WC (space group P-6m2), Co migration by the vacancy mechanism, on W's site, paired with a vacancy of W by PBEsol on r2SCAN geometries (remark: the same calculation in r2SCAN missed its lab check) -> Ea for diffusion at constant cv 3.26 eV
RuAl (space group Pm-3m), Ti migration by the vacancy mechanism, on Al's site, paired with a vacancy of Al by DFT (r2SCAN) (remark: this method missed its lab check; the vacancy wasn't relaxed in its final electronic state) -> Ea for diffusion at constant cv 3.53 eV
cubic ZrN (zirconium(III) nitride) (space group Fm-3m), silver diffusing by the vacancy mechanism, N-site substitutional–vacancy pair, vacancy also on the N site by PBEsol on r2SCAN geometries (remark: the same calculation in r2SCAN missed its lab check) -> Ea for diffusion at constant cv 3.26 eV
cubic Al3Sc (scandium trialuminide) (space group Pm-3m), iron diffusing by the vacancy mechanism, Al-site substitutional–vacancy pair, vacancy also on the Al site by RPBE on r2SCAN geometries (remark: the same calculation in r2SCAN missed its lab check) -> Ea for diffusion at constant cv 1.45 eV
tetragonal MoSi2 (moly disilicide) (space group I4/mmm), sodium diffusing by the vacancy mechanism, Si-site substitutional–vacancy pair, vacancy also on the Si site by PBEsol on r2SCAN geometries (remark: the same calculation in r2SCAN missed its lab check; may not be converged with the cell's size) -> Ea for diffusion at constant cv 1.02 eV
orthorhombic TiSi2 (titanium disilicide) (space group Fddd), zinc diffusing by the vacancy mechanism, Si-site substitutional–vacancy pair, vacancy also on the Si site, a shortest and c longest axis by PBEsol on r2SCAN geometries (remark: the same calculation in r2SCAN missed its lab check) -> Ea for diffusion at constant cv 0.70 eV
cubic NiAl (nickel monoaluminide) (space group Pm-3m), rhodium diffusing by the vacancy mechanism, Al-site substitutional–vacancy pair, vacancy also on the Al site by PBEsol on r2SCAN geometries (remark: the same calculation in r2SCAN missed its lab check; a lower, disordered structure isn't counted; an upper bound) -> Ea for diffusion at constant cv 1.94 eV
TiN (space group Fm-3m), Co migration by the vacancy mechanism, on Ti's site, paired with a vacancy of Ti by DFT (r2SCAN) (remark: this method missed its lab check) -> Ea for diffusion at constant cv 3.10 eV
cubic TiC (titanium(IV) carbide) (space group Fm-3m), ruthenium diffusing by the vacancy mechanism, C-site substitutional–vacancy pair, vacancy also on the C site by RPBE on r2SCAN geometries (remark: the same calculation in r2SCAN missed its lab check) -> Ea for diffusion at constant cv 1.68 eV
hexagonal TaN (tantalum(III) nitride) (space group P-6m2), silver diffusing by the vacancy mechanism, Ta-site substitutional–vacancy pair, vacancy also on the Ta site by RPBE on r2SCAN geometries (remark: the same calculation in r2SCAN missed its lab check) -> Ea for diffusion at constant cv 2.41 eV
orthorhombic NiSi (nickel monosilicide) (space group Pnma), sodium diffusing by the vacancy mechanism, Si sublattice, paired with V_Si, lattice parameters b < a < c by PBEsol on r2SCAN geometries (remark: the same calculation in r2SCAN missed its lab check) -> Ea for diffusion at constant cv 1.48 eV
tetragonal CuAl2 (copper dialuminide) (space group I4/mcm), rhodium diffusing by the vacancy mechanism, Al-site substitutional–vacancy pair, vacancy also on the Al site by optB86b-vdW on r2SCAN geometries (remark: the same calculation in r2SCAN missed its lab check) -> Ea for diffusion at constant cv 0.67 eV
cubic HfN (hafnium(III) nitride) (space group Fm-3m), zinc diffusing by the vacancy mechanism, Hf-site substitutional–vacancy pair, vacancy also on the Hf site by RPBE on r2SCAN geometries (remark: the same calculation in r2SCAN missed its lab check) -> Ea for diffusion at constant cv 3.42 eV
tetragonal TiAl3 (titanium trialuminide) (space group I4/mmm), zinc diffusing by the vacancy mechanism, Al-site substitutional–vacancy pair, vacancy also on the Al site by DFT (r2SCAN) (remark: this method missed its lab check; an upper bound) -> Ea for diffusion at constant cv 0.97 eV
cubic TaC (tantalum(IV) carbide) (space group Fm-3m), ruthenium diffusing by the vacancy mechanism, C-site substitutional–vacancy pair, vacancy also on the C site by DFT (r2SCAN) (remark: this method missed its lab check) -> Ea for diffusion at constant cv 2.69 eV
tetragonal Ti2N (dititanium nitride) (space group P4_2/mnm), silver diffusing by the vacancy mechanism, Ti-site substitutional–vacancy pair, vacancy also on the Ti site by optB86b-vdW on r2SCAN geometries (remark: the same calculation in r2SCAN missed its lab check) -> Ea for diffusion at constant cv 1.63 eV